First-principles data

Compound  Symmetry  Theory  Bulk elastic modulus [GPa]
Hf2TiNi2  Immm  PET-OMat-S (machine-learned potential)  134
NbV4W5  P4/mmm, #123  PBEsol  260
Pt5Cu3  R-3m  PET-OMat-S (machine-learned potential)  218
MgCu2TiS4  I-4  PBEsol  81